Simulation summary

La4SnSe2S (Imma, #74) by r2SCAN+rVV10 => elastic constant C44 24.4 GPa, elastic constant C55 22.8 GPa, elastic constant C66 74.2 GPa
BaRhSn2 (Cmcm, #63) by DFT (r2SCAN) => average Bader volume of Ba 28.2 Å³, average Bader volume of Rh 23.3 Å³, average Bader volume of Sn 28.0 Å³
SrPtGe2Si (I4mm, #107) by DFT (r2SCAN) => D(EF) 0.31 per eV per atom
SrGaAsO (P6_3mc, #186) by DFT (r2SCAN) => energy separation ΔE to the next valence band 0.00 eV